DFT results

* CuTiO2 in R-3m, +1.5% biaxial strain in the (0001) plane: PBEsol lattice constant a 2.957 Å, lattice constant c 17.73 Å, density 5.320 g/cm³, mean distance to the nearest neighbour 1.899 Å, shortest distance from O to its first shell of neighbours 1.855 Å, longest distance from O to its first shell of neighbours 2.031 Å
* NbMoSe3Te in P3m1: PBE+D3(BJ) density of states within about 0.4 eV of the Fermi level 0.430 states/eV per atom, spin polarisation near the Fermi level -3.23 %, largest spin moment on one atom 0.262 μB